With DFT (r2SCAN), we obtain for MoBi2O6 (No. 41) an average electron effective mass of 1.47 m0.
With DFT (PBEsol), we obtain for MgV2O5 (Cmcm) (at 12 GPa) (remark: doubtful) an average electron effective mass of 1.32 m0.
Calculations on CS2 (P42/mnm) (+0.75% biaxial strain in the (001) plane) with vdW-DF (remark: doubtful) yield an average electron effective mass of 1.71 m0.
Calculations on La4SiGeBr4 (P2/m) with r²SCAN+D3(BJ) (remark: doubtful) yield an average electron effective mass of 0.42 m0.